gas-phase reaction TeH(OMe) → Te + MeOH by ωB97M(2)//PBE0-D3(BJ) (remark: not checked against measurements; the products need a change of spin) => ΔH‡_298K for a single step 158.6 kJ mol⁻¹